Calculations on the (11-20) face of ZrHf (P-6m2) (9.7 Å thick layer) with GGA-PBEsol yield a calculated band gap of 0.0 eV.
With PET-OMat-S (machine-learned potential), we obtain for the (1 1 0) face of CoIn (Pm-3m) (13.0 Å thick layer) a surface energy of 1.0 J/m2.
Calculations on the (0001) face of Sn2Mo (P6_222) (7.4 Å thick layer) with DFT-LDA (remark: doubtful: it includes the strain energy of another functional's geometry) yield a surface energy of 1.5 J/m2.
With PET-OMat-S (machine-learned potential), we obtain for β-LiPb (Pm-3m) an energy of formation of -0.3 eV/atom. As measured, it has a formation enthalpy of -61.2 kJ/mol (β-brass type, 298 K).
With r²SCAN, we obtain for the (11-20) face of BAlSb2 (R3m) (6.1 Å thick layer) a density of states within about 0.2 eV of the Fermi level of 0.154 states/eV per atom.
With GGA-PBE, we obtain for the (0 0 1) face of TiSi2-type TiGe2 (4.4 Å thick layer) a work function of 3.8 eV.
Calculations on Al4GaPAs4 (R3m) with PBEsol0 yield a calculated band gap of 2.5 eV.
Calculations on Co4NbTi (F-43m) with LAK yield a density of states within about 0.4 eV of the Fermi level of 1.260 states/eV per atom.
With GGA-PBE, we obtain for the (0001) surface of A-type Lu2O3 (P-3m1) (11.5 Å film) a mean distance to the nearest neighbour of 2.222 Å, a distance between the film's outermost nuclei of 9.952 Å and a shortest distance between two atoms of 2.143 Å.
With GGA-PBEsol, we obtain for LiCl (Immm) (under +1.5% of biaxial strain in the (110) plane) a lattice constant a of 3.562 Å, a lattice constant b of 3.632 Å and a lattice constant c of 5.137 Å.
Calculations on the (0 0 1) face of HfO2 (Pbca) (15.3 Å thick layer) with rSCAN yield a calculated band gap of 4.1 eV. In the lab, HfO2 (phase not stated) shows a band gap of 6.0 eV (gate oxide).
With r²SCAN, we obtain for the (110) surface of Cu (Fm-3m) (5.1 Å film) (remark: doubtful) a density of states within about 0.2 eV of the Fermi level of 0.365 states/eV per atom.